Simulation summary

With r2SCAN+rVV10, we obtain for tetragonal AgIn2PSe2 (space group I-4m2, tetragonal) an average phonon frequency of the Ag atoms of 74 1/cm, an average phonon frequency of the In atoms of 122 1/cm, an average phonon frequency of the P atoms of 291 1/cm and an average phonon frequency of the Se atoms of 147 1/cm.